According to BEEF-vdW, W5MoN6 (P-62m) has a mean density of states in a window of roughly ±0.4 eV centred on E_F of 0.574 states/eV per atom.
At the PBEsol level, Sn4PbGeSi2 (I-4) shows a mean density of states in a window of roughly ±0.4 eV centred on E_F of 0.091 states/eV per atom, a G_Hill of 28.15 GPa, a Young's modulus E in the Hill approximation of 71.17 GPa, a max. Γ phonon freq. (computed cell) of 336.0 cm-1, a ΔE_mix vs. I-42d Sn2GeSi and I-42d Sn2PbSi of 14.05 meV/atom and a Poisson's ratio (Hill) of 0.264.
At the r2SCAN level, intermetallic ZrScRh10 (C2/m) (-2.25% strain applied along the [100] axis) shows a mean density of states in a window of roughly ±0.4 eV centred on E_F of 1.069 states/eV per atom, an energy difference ΔE with respect to the unstrained lattice of 5.046 meV/atom and an axial stress under uniaxial loading (tensile positive) of -4.968 GPa.
At the rVV10 level, ordered TiSe1.75S0.25 (Cm) shows a mean density of states in a window of roughly ±0.4 eV centred on E_F of 0.386 states/eV per atom.
According to r2SCAN, intermetallic Ni3IrCo4 (C222) has a mean density of states in a window of roughly ±0.4 eV centred on E_F of 0.850 states/eV per atom, an electron spin polarization in an energy window around E_F of -59.07 %, a max. Γ phonon freq. (computed cell) of 272.4 cm-1, a largest local magnetic moment (spin contribution) of 2.028 μ_B and a ΔE_mix vs. I41/amd IrCo and I41/amd NiCo of -8.864 meV/atom.
At the r²SCAN+rVV10 level, Zr6InGa2N3 (zirconium indium gallium nitride) (C2/m) (lattice parameters set to Zr6AlGa2N3 values) shows a mean density of states in a window of roughly ±0.4 eV centred on E_F of 0.366 states/eV per atom.
According to rVV10, Sn5SiP6 (Cm) (remark: doubtful: it relaxed to a cell whose proportions differ from the given one's by over 8%) has a mean density of states in a window of roughly ±0.4 eV centred on E_F of 0.116 states/eV per atom, a max. Γ phonon freq. (computed cell) of 399.8 cm-1 and a ΔE_mix vs. R3m SiP and R3m SnP of 20.36 meV/atom.
At the optB86b-vdW level, HfTiSnPtSe8 (P2/m) shows a mean density of states in a window of roughly ±0.4 eV centred on E_F of 0.304 states/eV per atom.
According to r²SCAN+SOC, Ta3TiV2C6 (tantalum titanium vanadium carbide) (P3m1) has a mean density of states in a window of roughly ±0.4 eV centred on E_F of 0.389 states/eV per atom.
At the HSE12s level, ordered Ta0.5Nb0.5Pt (C2/m) shows a mean density of states in a window of roughly ±0.4 eV centred on E_F of 0.632 states/eV per atom and a ΔE_mix vs. Pmma NbPt and Pmma TaPt of -8.853 meV/atom.
According to SCAN, Hf2NbTe6 (P-31m) has a mean density of states in a window of roughly ±0.4 eV centred on E_F of 0.510 states/eV per atom.
At the PBEsol level, TiTaGe2As2 (P4mm) shows a mean density of states in a window of roughly ±0.4 eV centred on E_F of 0.283 states/eV per atom and a max. Γ phonon freq. (computed cell) of 316.2 cm-1.